First-principles data

one Ga atom on free-standing graphene with a four-atom hole (one C and its three neighbours), where it lands, in a periodic sheet of 68 atoms by r²SCAN+rVV10 → work function (on the atom's side) 4.63 eV
an adlayer of NO on Ru(0001), 1.02 nm² cell by rev-vdW-DF2 → work function (15.7 per nm²) 6.96 eV, mean Bader charge per adsorbate (15.7 per nm²) -0.45 e
hexagonal VSi2 [P6222], isolated [2-1-10] wire in vacuum, 0.65 nm in diameter,, wire stoichiometry V4Si8, 12 atoms in the 1D unit cell by PBEsol on rescaled r²SCAN geometries (remark: this method missed its lab check on elements' work functions; partly reconstructed from the ideal cut) → work function 4.62 eV
cyclopentadienyl on the Ni(111) surface, A = 0.85 nm² by rev-vdW-DF2 (remark: at best metastable in rev-vdW-DF2; a forced packing, past saturation) → work function (4.7 per nm²) 4.26 eV, mean Bader charge per adsorbate (4.7 per nm²) -0.36 e
initially clean RuAl(110) after adsorption of 16.0 O atoms per nm², cell area 1.00 nm² by rev-vdW-DF2//r²SCAN+rVV10 (remark: a rebuilt layer, which a real surface needn't reach; r2SCAN+rVV10 missed its lab check on level shifts; r2SCAN+rVV10's magnetism here may be an artefact) → work function 5.09 eV, change in work function from the unmodified surface 0.16 eV
layer of C6H6 adsorbed on the molybdenum/silicon-terminated (110) face of tetragonal-phase MoSi2, A = 1.61 nm² by rev-vdW-DF2 → work function (2.5 per nm²) 3.63 eV, mean Bader charge per adsorbate (2.5 per nm²) -0.08 e, work function (3.1 per nm²) 3.42 eV, mean Bader charge per adsorbate (3.1 per nm²) -0.06 e, work function (3.7 per nm²) 3.29 eV, mean Bader charge per adsorbate (3.7 per nm²) -0.06 e
atomic C adlayer on Al/Ni-terminated NiAl(110), A = 0.94 nm² by rev-vdW-DF2 → work function (1.1 per nm²) 4.87 eV, mean Bader charge per adsorbate (1.1 per nm²) -1.85 e, work function (4.3 per nm²) 4.91 eV, mean Bader charge per adsorbate (4.3 per nm²) -1.74 e
an adlayer of CH3C on Ni-terminated δ-Ni2Si(100) (axes b < a < c), 1.05 nm² cell by rev-vdW-DF2 (remark: the surface itself rearranges; lies above a mixture of thinner and denser layers in rev-vdW-DF2) → work function (5.7 per nm²) 3.69 eV, mean Bader charge per adsorbate (5.7 per nm²) -0.93 e
adsorbed layer of NO on Si-terminated CoSi2(111), A = 1.12 nm² by rev-vdW-DF2 (remark: at best metastable in rev-vdW-DF2; a forced packing, past saturation) → work function (12.6 per nm²) 6.06 eV, mean Bader charge per adsorbate (12.6 per nm²) -0.56 e
surface-bound CH3 on the (111) facet of copper, A = 0.9 nm² by rev-vdW-DF2 (remark: a forced packing, past saturation) → work function (12.2 per nm²) 4.78 eV, mean Bader charge per adsorbate (12.2 per nm²) -0.29 e
Mo [Im-3m], free-standing 1.1 nm thick (100) film, 7 atomic layers, with 10.1 Cl atoms/nm² adsorbed in an ordered layer on the top face by RPBE on rescaled r²SCAN geometries (remark: this method missed its lab check on elements' work functions) → work function (mean of the top and bottom faces) 4.24 eV
cubic ScAl3 [Pm-3m], free-standing (100) slab, 1.02 nm thick,, 5 atomic layers thick, Al-terminated top and bottom, top side covered with 6 ordered H adatoms per nm² by RPBE on rescaled r²SCAN geometries (remark: this method missed its lab check on elements' work functions) → work function (mean of the top and bottom faces) 4.13 eV
pseudomorphic Cu on Ni(100), 2 monolayers by r²SCAN+rVV10 → work function 4.68 eV, shortest distance from the first layer to substrate Ni 2.51 Å, Bader charge per atom of the first layer 0.03 e, magnitude of the top layer's Hirshfeld spin moment per atom 0.00 μB, top layer's d-band centre relative to the Fermi level -2.54 eV
initially bare Al(111), after adsorbing 7.3 O per nm², 0.83 nm² cell by r²SCAN+rVV10 (remark: this method missed its lab check on level shifts) → work function 4.28 eV, change in work function from the unmodified surface 0.09 eV
adsorbed layer of CH3O on Si-terminated Mo5Si3(110), A = 1.01 nm² by rev-vdW-DF2 → work function (6.0 per nm²) 3.59 eV, mean Bader charge per adsorbate (6.0 per nm²) -0.69 e, work function (8.0 per nm²) 3.59 eV, mean Bader charge per adsorbate (8.0 per nm²) -0.71 e, work function (9.0 per nm²) 3.44 eV, mean Bader charge per adsorbate (9.0 per nm²) -0.72 e
Ir(111) surface carrying 3.9 adsorbed bromine atoms per nm², with no termination before adsorption, cell area 0.76 nm² by rev-vdW-DF2//r²SCAN+rVV10 (remark: r2SCAN+rVV10 missed its lab check on level shifts) → work function 4.74 eV, change in work function from the unmodified surface -1.03 eV
cubic Rh [Fm-3m], isolated [100] wire in vacuum, 0.83 nm in diameter,, 15-atom repeat unit by r2SCAN (remark: this method missed its lab check on elements' work functions; magnetic here, unlike the bulk, perhaps spuriously) → work function 4.45 eV
F-adsorbed RuSi(110) (CsCl-type, mixed Ru/Si termination), A = 0.97 nm² by rev-vdW-DF2 (remark: the surface itself rearranges; at best metastable in rev-vdW-DF2; lies above a mixture of thinner and denser layers in rev-vdW-DF2; may be far too high, as forms that rebuild the surface were set aside) → work function (14.4 per nm²) 6.98 eV, mean Bader charge per adsorbate (14.4 per nm²) -0.82 e, work function (15.4 per nm²) 6.97 eV, mean Bader charge per adsorbate (15.4 per nm²) -0.83 e
cubic AlMo3 [Pm-3n], free-standing (100) slab, 0.43 nm thick,, 3-atomic-layer film, mixed Al–Mo termination at each surface by r2SCAN (remark: this method missed its lab check on elements' work functions; magnetic here, unlike the bulk, perhaps spuriously) → work function 4.68 eV
coherently strained Co on Os(0001), 3 ML coverage by r²SCAN+rVV10 → work function 4.37 eV, shortest distance from the first layer to substrate Os 2.58 Å, Bader charge per atom of the first layer 0.11 e, magnitude of the top layer's Hirshfeld spin moment per atom 2.03 μB, top layer's d-band centre relative to the Fermi level -1.87 eV
coherently strained Os on Zn(0001), film thickness 1 ML by r²SCAN+rVV10 → work function 5.69 eV, shortest distance from the first layer to substrate Zn 2.66 Å, Bader charge per atom of the first layer -0.20 e, magnitude of the top layer's Hirshfeld spin moment per atom 0.00 μB, top layer's d-band centre relative to the Fermi level -1.79 eV
surface-bound NH on the (0001) facet of cobalt, A = 0.85 nm² by rev-vdW-DF2 → work function (9.4 per nm²) 2.79 eV, mean Bader charge per adsorbate (9.4 per nm²) -0.66 e, work function (11.8 per nm²) 2.58 eV, mean Bader charge per adsorbate (11.8 per nm²) -0.64 e, work function (14.1 per nm²) 2.31 eV, mean Bader charge per adsorbate (14.1 per nm²) -0.61 e
pseudomorphic Ni on clean W-terminated WC(0001), film thickness 1 ML by r²SCAN+rVV10 → work function 4.07 eV, shortest distance from the first layer to substrate W 2.52 Å, Bader charge per atom of the first layer -0.31 e, magnitude of the top layer's Hirshfeld spin moment per atom 0.50 μB, top layer's d-band centre relative to the Fermi level -1.51 eV
Cr adatom on free-standing tetravacancy graphene (missing one C and its 3 nearest neighbours), as-landed position, N_sheet = 68 with PBC by r²SCAN+rVV10 → work function (on the atom's side) 4.56 eV